DFT results

| formula | symmetry | case | method | formation energy at the VBM for charge state +1 [eV] | formation energy at the VBM for charge state 0 [eV] | formation energy at the VBM for charge state -1 [eV] |
|---|---|---|---|---|---|---|
| InAgGeTe₄ | I-4, no. 82 | point defect Sn_{In}, at the defect's most favorable μ limit | r²SCAN+rVV10 with HSE06 band edges | -0.24 | 0.60 | 1.50 |